Calculated properties

Within GGA-PBEsol, the orthorhombic RuSn4 (110) surface in Ccce, No. 68 (d_slab = 8.2 Å) (remark: doubtful) is found to have a density of states within about 0.2 eV of the Fermi level of 0.656 states/eV per atom.